First-principles data

alpha-quartz BeF2, (0001) slab, 10.6 Å slab
functional: HSE06@PBE
ionization energy: 11.5 eV

SnSiGe2 [Fmm2], (010) surface, 4.9 Å film, hydrogen-capped
functional: PBEsol
electron affinity: 3.7 eV

GaInO3 [R-3], (0001) slab, 4.7 Å slab
functional: MACE-MPA-0 (machine-learned potential)
surface energy: 1.3 J/m2

Hf3TiN2 [Amm2]
functional: PBEsol
formation energy: -1.4 eV/atom

pyrite-type PdSe2
functional: PBE
density of states within about 0.4 eV of the Fermi level: 0.570 states/eV per atom

ordered GaP0.4As0.4Sb0.2 [Imm2], (100) slab, 4.0 Å slab
functional: PBEsol
surface energy: 0.6 J/m2

gamma-SnF2 [P4_12_12]
functional: PBE0@PBE
calculated band gap: 4.8 eV

ordered TiPtGe0.5Si0.5 [R3m]
functional: LDA
calculated widest gap near the Fermi level: 0.906 eV
calculated gap between filled and empty levels: 0.906 eV